According to r2SCANh, Mg2P2SnTe in I-4m2 has a net magnetic moment μ of 0.00 μB/atom.